Computed values

When tetragonal (P42/nmc) HfO2 with Dy on 18.8% of the cation sites and compensating vacancies on 4.69% of the O sites (stress-free, one quasi-random Hf26Dy6O61 cell) is calculated with HSE06 hybrid DFT (remark: not checked against measurements; the tetragonal cell is distorted, and is tetragonal only on average; nearer to cubic than to tetragonal; 4f levels left out), the theoretical bandgap (counting any defect levels) is 5.9 eV.
We ran HSE06 on r2SCAN+rVV10 geometries on ZB ZnO containing 4.17% cadmium (cation basis) (zero external stress, random alloy modelled by one Zn46Cd2O48 SQS) (remark: not checked against measurements) and found that its energy relative to the wurtzite-type (B4) structure is 22.9 meV per formula unit.
When gaseous Zn(CH2tBu)Cl (name: chloro(neopentyl)zinc) is calculated with binary-encounter-Bethe (BEB) theory on Hartree-Fock orbitals with an ωB97M-V threshold (remark: not checked against measurements), the Maxwellian electron-impact ionization rate coefficient at T_e = 2 eV is 3e-16 m³/s, the Maxwellian electron-impact ionization rate coefficient at T_e = 3 eV is 2.9e-15 m³/s, the Maxwellian electron-impact ionization rate coefficient at T_e = 5 eV is 2.1e-14 m³/s and the Maxwellian electron-impact ionization rate coefficient at T_e = 10 eV is 1.2e-13 m³/s.
When the gas-phase dissociation TaCl2(NMe2) → TaCl(NMe2) + Cl is calculated with r2SCAN-D4//ωB97X-D3(BJ) (remark: not checked against measurements; a ground state's spin is unsure), the BDE(0 K) is 4.92 eV.
When P_Ag at the (111) intrinsic stacking fault in Ag [#225] is calculated with r2SCAN (VASP) (remark: this method missed its lab check), the change in fault energy per 1% of sites, estimated for a dilute random solid solution is -3.1 mJ/m².
When the reaction O-H* + InCl3 → O-InCl2* + HCl (first ligand exchange) on α-cristobalite SiO2(101) surface with 4.9 single silanol groups/nm² (slab area 1.63 nm² per cell) is calculated with transition-state theory on rev-vdW-DF2//r2SCAN+rVV10 (remark: r2SCAN+rVV10 missed its lab check on barriers; the products lie above the transition state), the log10(r/s⁻¹) per free site from the gas at 1 Torr and 400 °C is 4.1, the log10 of the first-order rate constant in s⁻¹ for barrier crossing from the adsorbed state at 100 °C is 4.1, the log10 of the first-order rate constant in s⁻¹ for barrier crossing from the adsorbed state at 200 °C is 5.8, the log10 of the first-order rate constant in s⁻¹ for barrier crossing from the adsorbed state at 300 °C is 6.9 and the log10 of the first-order rate constant in s⁻¹ for barrier crossing from the adsorbed state at 400 °C is 7.6.
We ran CCSD(T)//ωB97X-D3(BJ) on the dissociative attachment of a free electron to SeO2Br (gas phase, products SeOBr⁻ and O) (remark: not checked against measurements; a ground state's spin is unsure) and found that its thermochemical reaction threshold ΔE(0 K) is 0.26 eV.
When the reaction Si-C + HCl → Si-Cl + H-C of one molecule with one Si-C bond in amorphous organosilicate dielectric (SiCOH) with a CH2 bridge fraction of 0.25 (model composition Si32C16O48H32) (transition state of attack on Si bonded to 2 O and 2 C, at one 1.87 Å bond chosen for a low-energy TS, the leaving C linked to 2 H and 2 Si with angles of 109°, 110° and 111° to that bond) is calculated with r2SCAN+rVV10 (remark: the glass is a bond-switching model), the imaginary vibrational frequency with the remaining glass atoms frozen is 93 cm⁻¹, the interatomic distance from the attacked Si center to the leaving-group C is 2.38 Å, the r(Si_attacked–Cl_molecule) is 2.86 Å, the distance d(Cl–H) between the molecule's Cl and the H being transferred is 2.17 Å and the r(leaving C···transferred H) is 1.16 Å.
We ran RPBE//rev-vdW-DF2 on Al(CH3)2ClI(ads) → Al(CH3)ClI(ads) + CH3(ads) on Al3Ti(110) with Al termination (remark: this method puts whole depositions too far uphill) and found that its ΔE of reaction with adsorbates at infinite separation is -0.18 eV.
We ran optB88-vdW//rev-vdW-DF2 on Al(CH3)* + H* -> Al* + CH4* on RhAl(110) (Al/Rh termination) (remark: the same calculation in rev-vdW-DF2 missed its lab check) and found that its barrier height from the separately adsorbed reactants is 1.91 eV.
When an interstitial Cl atom (Cl_i) in NTa [#189] (alternative low-energy site, Cl kicks out a host N atom and occupies its site, coordinated by 5 Ta and 6 N, 0.16 Å from the nearest ideal N position, with host N displaced off-lattice) is calculated with r2SCAN meta-GGA (remark: rough, from a coarse k-mesh), the Ω_rel is 16.9 Å3.
We ran r2SCAN on r2SCAN+rVV10 geometries on a Cl atom (bonded to B) of intact adsorbed BCl3 on clean NiAl(110) (surface coverage 1.08 nm⁻²) and found that its ground-state partial charge on Cl from Bader analysis is -0.73 e, its QTAIM charge of Cl in the presence of the core hole, including the hole's charge is -0.05 e and its adsorbate Bader electron gain in the core-hole state (overstates charge transfer) is 0.53.
We ran r2SCAN+SOC + Boltzmann transport with a constant mean free path on T′-La2O4Pd [#139] (structure optimized with r2SCAN) (remark: not checked against measurements; it has a gap, or nearly one, in some functional, so may be no metal) and found that its transverse orbital magnetoresistance ratio averaged over three axes for field times mean free path of 100 T nm is 0.77 %, its transverse orbital magnetoresistance ratio averaged over three axes for field times mean free path of 1000 T nm is 33 %, its ordinary (orbital) longitudinal magnetoresistance averaged over three axes at a field–mean-free-path product of 100 T nm is 0.64 % and its ordinary (orbital) longitudinal magnetoresistance averaged over three axes at a field–mean-free-path product of 1000 T nm is 11 %.
When a slab model of the orthorhombic Pca21 ZrO2 (011) surface (free-standing, 8 cation layers) (polar axis [001], positive face: F⁻ added, negative face: O → F, 1 each per 38 Å²) is calculated with r2SCAN+rVV10 (remark: not checked against measurements), the relative polar displacement (film center/bulk, along P_bulk) is 106 %, the mid-film cation–anion polar displacement (in-plane magnitude) is 0.216 Å and the polar shift of the cation sublattice against the anion sublattice at the slab center, toward the positive face is 0.218 Å.
We ran ωB97M-V//r2SCAN+rVV10 on the reaction Si-H* + SiPh(OMe)3 → Si-SiPh(OMe)2* + MeOH (ligand exchange on a hydrogen-ended surface) on Si(100)-(2×1), with one H on each dimer atom (1.18 nm² cell) (remark: not checked against measurements) and found that its adsorption energy of the reactant before it reacts (negative values mean binding) is -0.64 eV, its energy of the separated products relative to the separated reactants is 0.53 eV, its reaction energy to the adsorbed product state, referenced to the separated reactants, before desorption is 0.17 eV and its energy required to desorb the gaseous product is 0.35 eV.
We ran r2SCAN meta-GGA on Mg on Al's site in CuAl [C2/m] (the 4i Al site whose nearest neighbor is Cu at 2.50 Å, cell with β = 125°) and found that its ΔV_rel, 240-site supercell is 4.1 Å3, its separation between the defect atom and its nearest Cu neighbour is 2.55 Å and its Bader net charge of the magnesium atom forming the defect is 1.58 e.
When aqueous [Zn(C3H4N2)(H2O)5]²⁺ (octahedral, singlet, ligand bound by 1 ring N, protonated at ring N; ligand, in any protonation state: pyrazole) is calculated with ωB97M-V/SMD//B3LYP-D4 with 12 explicit outer waters, the total intrinsic atomic orbital (IAO) charge on the outer waters is 0.53 e.
When a surface Rh atom (bonded to 9 Rh, and to B of the adsorbate; level with the adsorbate-free surface's top heavy atom; one of 2 alike) beside reacted BCl3 (split into BCl2 (on Rh) and Cl (on Rh)) on pristine rhodium (111) substrate (surface coverage 1.01 nm⁻²) is calculated with r2SCAN+rVV10 (remark: other products may be lower), the Rh-Rh bond length (min) is 2.65 Å, the largest bonded Rh–Rh distance is 2.73 Å and the bond length between surface Rh and adsorbate B is 2.07 Å.
We ran r2SCAN+rVV10 on the reaction Ba* + F* + HI(g) → BaI* + HF(g) at a top Ba atom (originally bonded to 7 F) on (111) facet of BaF2 (1.48 nm^2 surface supercell) (remark: not checked against measurements) and found that its reaction energy of the ligand's uptake is -0.38 eV.
When the etch step (*Ge)2(*SiH)GeH + HF(g) + H2O(g) → (*Ge)2(*SiH)GeF + H2(g) + H2O(g) (HF replacing H, with H2O as the proton's relay) on Si0.5Ge0.5(100)(2×1) with one H per dimer atom (1.22 nm^2 surface supercell) is calculated with transition-state theory on rev-vdW-DF2//r2SCAN+rVV10 (remark: r2SCAN+rVV10 missed its lab check on barriers; one random arrangement of the alloy), the log10 of the first-order rate constant in s⁻¹ for reaction of the adsorbed reactant at 25 °C is -7.5, the log10 of the first-order rate constant in s⁻¹ for reaction of the adsorbed reactant at 250 °C is 1.1 and the log10 of the first-order rate constant in s⁻¹ for reaction of the adsorbed reactant at 600 °C is 5.6.
When gaseous ZnMe(iBu) (name: isobutyl(methyl)zinc) is calculated with ωB97M-V//ωB97X-D3(BJ) (remark: not checked against measurements), the AIE is 8.35 eV.
We ran HSE06 on r2SCAN+rVV10 geometries on a slab model of the orthorhombic Pca21 HfO2 (101) surface (free-standing, 8 cation layers) (polar axis: c, adsorbate: O as peroxide, atoms added per face per cell: 1, cell area: 36 Å²) (remark: not checked against measurements) and found that its ΔE_bulk of the parent phase relative to the m-phase (P21/c) is 72.4 meV per cation.
We ran r2SCAN meta-GGA on a single F-for-O substitution in an amorphous oxide with cation composition In:Ga:Zn = 4:1:1 (O site originally coordinated by four In atoms at 2.12, 2.15, 2.17 and 2.20 Å) (remark: a learned potential made the glass; not checked against measurements; one site in one model) and found that its incorporation energy of ½F2 into the O vacancy (initial charge 0, final charge +1, Fermi energy at the CBM, negative if exothermic) is -4.94 eV and its incorporation energy of ½F2 into the O vacancy (initial charge +2, final charge +1, Fermi energy at the CBM, negative if exothermic) is -3.45 eV.
When the reaction 1/2 H2(g) → H(surface) on clean W(110) surface after uptake of 21.2 H atoms/nm² (0.85 nm^2 surface supercell) is calculated with r2SCAN+rVV10 (remark: this method missed its lab check), the coverage-averaged reaction energy, 0 → this coverage is -0.61 eV and the coverage-averaged reaction energy, 14.2 nm⁻² → this coverage is -0.19 eV.
We ran r2SCAN on r2SCAN+rVV10 geometries on an O atom (in ClMoO2; bonded to Mo) of the adsorbed product of the step MoO2Cl2 → MoO2Cl* + Cl* on clean β-Ga2O3(010) surface (surface coverage 0.73 nm⁻²) (remark: the surface is metastable, as it has a lower form; the product may have lower forms; less sure, as electrons probably drifted into a level that the hole pulls down) and found that its QTAIM charge of O in the presence of the core hole, including the hole's charge is -0.48 e and its adsorbate Bader electron gain in the core-hole state (overstates charge transfer) is 0.49.
When the reaction SiI* → I* + Si* on Si-terminated C54-TiSi2(111) is calculated with RPBE//rev-vdW-DF2 (remark: not checked against measurements; the surface itself rearranges), the ΔE of reaction with adsorbates at infinite separation is -0.16 eV.
We ran HSE06 on r2SCAN+rVV10 geometries on polar orthorhombic (Pca21) ZrO2 with La on 12.5% of the cation sites and Nb on 12.5% of the cation sites (zero stress, one Zr24La4Nb4O64 SQS supercell, coherent switching path through the t-phase) (remark: the polar phase is strongly distorted) and found that its theoretical bandgap (at the transition state) is 4.7 eV.
We ran HSE06-D3(BJ)//r2SCAN+rVV10 with a ωB97M-V cluster correction on the reaction Ge2H6(g) → GeH3* + GeH3* (dissociative adsorption) at two bonded surface atoms (bare Ge and bare Ge) on Ge(110) with H termination away from the reaction site (periodic surface cell, 1.36 nm²) (remark: not checked against measurements) and found that its adsorption energy of the reactant before it reacts (negative values mean binding) is -0.53 eV.
We ran r2SCAN on r2SCAN+rVV10 geometries on a C atom (in CO; bonded to O, and to Ir of the surface; one of 2 alike) of reacted W(CO)6 (split into C4O4W (on Ir) and 2 × CO (on Ir)) on bare Ir(111) (coverage 0.98 per nm²) (remark: other products may be lower) and found that its ground-state partial charge on C from Bader analysis is 1.01 e, its QTAIM charge of C in the presence of the core hole, including the hole's charge is 0.29 e, its adsorbate Bader electron gain in the core-hole state (overstates charge transfer) is 1.14 and its highest minus lowest initial-state C 1s core-level shift (CLS) among like atoms is 0.06 eV.
When interstitial Ta in h-BN [P63/mmc] is calculated with HSE06 hybrid DFT (remark: a lower state may be missing; this method missed its lab check on levels), the ZPL energy for hole capture by the 0 charge state is 2.99 eV, the relaxation energy E_rel (hole capture, initial charge 0) is 0.50 eV, the average vibrational quantum for hole capture by a center of charge 0 is 112 meV, the Huang–Rhys factor (lower bound) for hole capture in the 0 charge state is 4.5, the classical hole capture barrier (q = 0) is 3.10 eV and the emission peak energy for radiative hole capture in charge state 0 is 2.49 eV.
We ran RPBE on r2SCAN+rVV10 geometries on the Pt(111)/w-Al0.67Sc0.33N(0001)/Pt(111) capacitor in short circuit (8 cation planes thick, ordered alloy with zigzag chains of the rarer cation, at -2% biaxial strain, fcc Pt strained to fit the film, abrupt single-domain model) (remark: the same calculation in r2SCAN+rVV10 missed its lab check; includes any change in the interface's bonding) and found that its electron barrier change ΔΦ_n upon polarization switching (away from the electrode minus toward it) is -0.38 eV.
We ran HSE06 on r2SCAN geometries on an O atom (bonded to 4 In at 2.16 to 2.21 Å) in low-density a-InGaZnO4 (ρ = 5.53 g/cm³) (pristine, quenched model 4) (remark: such values missed their lab check; a learned potential made the glass) and found that its ¹⁷O quadrupolar coupling constant C_Q is 2.71 MHz.